1. O vacancy near the interface of La-doped HfO2/SiO2 on Si(001), 1.8 Å into the amorphous HfO2 from interface 2, the first interface of SiO2 with HfO2, total charge +1, reaction: H in the O vacancy → the vacancy + H on a nearby anion: HSE06 + transition-state theory with a kT/h prefactor (remark: one path at one site in one model; the products have a lower arrangement; not checked against measurements) log10(k_rev/s⁻¹) with zero-point energy correction at 125 °C 5.3, log10(k_rev/s⁻¹) with zero-point energy correction at 400 °C 8.6
2. Si0.75Ge0.25(001)/SiO2 interface with Si0.75Ge0.25 pseudomorphically strained to Si, Si dangling bond (backed by two Si and one Ge, a model of the Pb1 centre) near the interface, 1.0 Å into the Si0.75Ge0.25 from interface 1, total charge 0, reaction: Si• + HF → Si-F + H: LC-ωPBE + transition-state theory with a kT/h prefactor (remark: one path at one site in one model; a route with other bond changes is lower; an end point may not be fully relaxed; more than one step, with one saddle converged; not checked against measurements) log10(k_rev/s⁻¹) with zero-point energy correction at 125 °C -8.2, log10(k_rev/s⁻¹) with zero-point energy correction at 400 °C 0.6
3. intact Si–O bond near the amorphous HfO2/amorphous SiO2 interface, 1.3 Å into the amorphous SiO2 from interface 1, total charge 0, reaction: Si-O + H2 → Si-H + H-O: r2SCAN+rVV10 + transition-state theory with a kT/h prefactor (remark: one path at one site in one model; the products have a lower arrangement; not checked against measurements) log10(k_rev/s⁻¹) with zero-point energy correction at 125 °C 2.9, log10(k_rev/s⁻¹) with zero-point energy correction at 400 °C 7.2
4. defect-free In-O bonding site near the interface of an a-SiO2 film on a-InGaZnO4 (model 2), 0.4 Å into the amorphous SiO2 from interface 1, total charge 0, reaction: In-O + H2O → In-OH + H-O: HISS + transition-state theory with a kT/h prefactor (remark: one path at one site in one model; the bonds that change differ from those named; an end point may not be fully relaxed; may include a change elsewhere in the stack; not checked against measurements) log10(k_rev/s⁻¹) with zero-point energy correction at 125 °C 9.8, log10(k_rev/s⁻¹) with zero-point energy correction at 400 °C 11.3
5. O-vacancy defect near the interface of an amorphous HfO2 film on amorphous InGaZnO4, 6.7 Å into the amorphous InGaZnO4 from interface 2, total charge 0, reaction: the O vacancy + H2 → 2 H on its cations: HSE06 + transition-state theory with a kT/h prefactor (remark: one path at one site in one model; may include a change elsewhere in the stack; the products have a lower arrangement; not checked against measurements) log10(k_rev/s⁻¹) with zero-point energy correction at 125 °C 0.8, log10(k_rev/s⁻¹) with zero-point energy correction at 400 °C 6.0
6. an O vacancy near the interface of amorphous HfO2 on amorphous In3GaZn2O8, 0.5 Å into the amorphous In3GaZn2O8 from interface 2, total charge 0, reaction: the O vacancy + H2 → 2 H on its cations: r2SCAN+rVV10 + transition-state theory with a kT/h prefactor (remark: one path at one site in one model; may include a change elsewhere in the stack; a lower spin state wasn't relaxed; not checked against measurements) log10(k_rev/s⁻¹) with zero-point energy correction at 125 °C 0.2, log10(k_rev/s⁻¹) with zero-point energy correction at 400 °C 5.6
7. regular O atom near the a-HfO2/a-InGa3Zn2O8 interface, 6.3 Å into the amorphous InGa3Zn2O8 from interface 2, total charge +1, reaction: O-H → H on another O, sought towards the channel's middle: r2SCAN + transition-state theory with a kT/h prefactor (remark: one path at one site in one model; the products have a lower arrangement; not checked against measurements) log10(k_rev/s⁻¹) with zero-point energy correction at 125 °C 4.0, log10(k_rev/s⁻¹) with zero-point energy correction at 400 °C 7.9
8. SiO2 on Si(001), Si dangling bond (backed by three Si, a centre of the Pb family) near the interface, 0.9 Å into the Si from interface 1, total charge +1, reaction: Si-H + H on an anion → bare Si + H2: HSE06 + transition-state theory with a kT/h prefactor (remark: one path at one site in one model; the H2 is bound to the site; may include a change elsewhere in the stack; this method missed its lab check) log10(k_rev/s⁻¹) with zero-point energy correction at 125 °C 7.1, log10(k_rev/s⁻¹) with zero-point energy correction at 400 °C 9.7
9. Si dangling bond (three O back bonds) near the interface of SiO2 with the polar faces of 4H-SiC, 4.6 Å into the amorphous SiO2 from interface 1, the Si face, (0001), of 4H-SiC against SiO2, total charge 0, reaction: Si• + HF → Si-F + H: HISS + transition-state theory with a kT/h prefactor (remark: one path at one site in one model; the released atom ends up bonded, not free; an end point may not be fully relaxed; more than one step, with one saddle converged; not checked against measurements) log10(k_rev/s⁻¹) with zero-point energy correction at 125 °C -42.5, log10(k_rev/s⁻¹) with zero-point energy correction at 400 °C -19.6
10. Si4O5N2 on Si(001), Si dangling bond (backed by three Si, a model of the Pb1 centre) near the interface, 1.0 Å into the Si from interface 2, total charge 0, reaction: Si• + H2O → Si-OH + H: r2SCAN+rVV10 + transition-state theory with a kT/h prefactor (remark: one path at one site in one model; the bonds that change differ from those named; the released atom ends up bonded, not free; not checked against measurements) log10(k_rev/s⁻¹) with zero-point energy correction at 125 °C 7.7, log10(k_rev/s⁻¹) with zero-point energy correction at 400 °C 10.1
11. regular near-interface Si–Si bond in SiO2/Si0.5Ge0.5(001) (Si0.5Ge0.5 pseudomorphic to Si), 1.6 Å into the Si0.5Ge0.5 from interface 1, total charge +1, reaction: Si-H-Si → Si-Si + H on a nearby anion: HISS + transition-state theory with a kT/h prefactor (remark: one path at one site in one model; the products have a lower arrangement; not checked against measurements) log10(k_rev/s⁻¹) with zero-point energy correction at 125 °C 0.8, log10(k_rev/s⁻¹) with zero-point energy correction at 400 °C 6.0
12. an O vacancy near the interface of orthorhombic Hf0.5Zr0.5O2(100) on amorphous SiO2, 0.3 Å into the orthorhombic Hf0.5Zr0.5O2 from interface 1, total charge 0, reaction: the O vacancy + H2 → 2 H on its cations: RPBE + transition-state theory with a kT/h prefactor (remark: one path at one site in one model; the bonds that change differ from those named; not checked against measurements) log10(k_rev/s⁻¹) with zero-point energy correction at 125 °C -6.8, log10(k_rev/s⁻¹) with zero-point energy correction at 400 °C 1.5
13. a Si dangling bond (backed by two Ge and one Si) near the interface of HfO2/SiO2 on Si0.75Ge0.25(001) strained to Si, 0.6 Å into the Si0.75Ge0.25 from interface 4, the lower (001) face of Si0.75Ge0.25 against SiO2, total charge 0, reaction: Si-H + HF → Si-F + H2: r2SCAN+rVV10 + transition-state theory with a kT/h prefactor (remark: one path at one site in one model; the products have a lower arrangement; not checked against measurements) log10(k_rev/s⁻¹) with zero-point energy correction at 125 °C -10.9, log10(k_rev/s⁻¹) with zero-point energy correction at 400 °C -0.9